Simulation summary

- Rb$_3$(CO$_3$)F [R$\bar{3}$c, no. 167]: r²SCAN D$_{calc}$ 3.72 g/cm³, formation energy with respect to competing phases 6 meV per atom, E$_{coh}$ 4.53 eV/atom
- Ca$_2$MgCd$_2$ [I4/mmm, no. 139]: r²SCAN D$_{calc}$ 3.98 g/cm³, formation energy with respect to competing phases 100 meV per atom, E$_{coh}$ 1.82 eV/atom, Fermi-level density of states 0.52 per eV per atom
- orthorhombic LiMgN: r2SCAN+rVV10 D$_{calc}$ 2.44 g/cm³, formation energy with respect to competing phases -64 meV per atom, E$_{coh}$ 3.55 eV/atom; vs experimental value: LiMgN (antifluorite type): density = 2.41 g/cm³
- Ti$_2$O$_3$(CNO)$_2$ [Cm, no. 8]: r2SCAN+rVV10 D$_{calc}$ 2.64 g/cm³, formation energy with respect to competing phases 747 meV per atom, E$_{coh}$ 5.76 eV/atom
- defect chalcopyrite CdAl$_2$S$_4$ [I$\bar{4}$, no. 82]: r²SCAN D$_{calc}$ 3.07 g/cm³, formation energy with respect to competing phases -42 meV per atom, E$_{coh}$ 4.03 eV/atom; vs experimental value: density = 3.06 g/cm³ (thiogallate)
- tetragonal Fe$_2$B [I4/mcm, no. 140]: r²SCAN D$_{calc}$ 7.41 g/cm³, formation energy with respect to competing phases -28 meV per atom, E$_{coh}$ 5.42 eV/atom, Fermi-level density of states 0.50 per eV per atom; vs experimental value: density = 7.34 g/cm³ (tetragonal)
- Li3WO3N [R3m]: r²SCAN D$_{calc}$ 4.85 g/cm³, formation energy with respect to competing phases 34 meV per atom, E$_{coh}$ 5.21 eV/atom
- InI$_3$ [R$\bar{3}$, no. 148]: r2SCAN+rVV10 D$_{calc}$ 5.28 g/cm³, formation energy with respect to competing phases -131 meV per atom, E$_{coh}$ 2.37 eV/atom; vs experimental value: InI3 (P21/c): cohesive energy = 2.06 eV per atom (heats of formation); InI3 (monoclinic, P21/c): density = 4.69 g/cm³ (298 K)
- Hf$_4$C$_2$NCl$_2$ [P$\bar{3}$m1, no. 164]: r2SCAN+rVV10 D$_{calc}$ 10.13 g/cm³, formation energy with respect to competing phases 35 meV per atom, E$_{coh}$ 7.16 eV/atom, Fermi-level density of states 0.27 per eV per atom
- Cs$_2$RbCl$_2$ [R$\bar{3}$m, no. 166]: rev-vdW-DF2 D$_{calc}$ 2.79 g/cm³, formation energy with respect to competing phases 58 meV per atom, Fermi-level density of states 0.27 per eV per atom
- Zr$_2$AlO [P6$_3$/mmc, no. 194]: r²SCAN D$_{calc}$ 5.85 g/cm³, formation energy with respect to competing phases 186 meV per atom, E$_{coh}$ 5.99 eV/atom, Fermi-level density of states 0.55 per eV per atom
- LiScCdP$_2$ [P3m1, no. 156]: r2SCAN+rVV10 D$_{calc}$ 4.08 g/cm³, E$_{coh}$ 3.78 eV/atom
- BeAl$_2$S$_4$ [I$\bar{4}$, no. 82]: r2SCAN+rVV10 D$_{calc}$ 2.40 g/cm³, formation energy with respect to competing phases 8 meV per atom, E$_{coh}$ 4.63 eV/atom
- Y$_2$MgPd$_2$ [P4/mbm, no. 127]: r²SCAN D$_{calc}$ 6.19 g/cm³, formation energy with respect to competing phases 2 meV per atom, E$_{coh}$ 4.41 eV/atom, Fermi-level density of states 0.70 per eV per atom
- Sr3SnBr4F4 [P4mm]: r2SCAN+rVV10 D$_{calc}$ 5.03 g/cm³, formation energy with respect to competing phases 19 meV per atom, E$_{coh}$ 4.54 eV/atom
- BaAc2Te2Se [Immm]: r2SCAN+rVV10 D$_{calc}$ 7.03 g/cm³, E$_{coh}$ 4.92 eV/atom, Fermi-level density of states 0.442 per eV per atom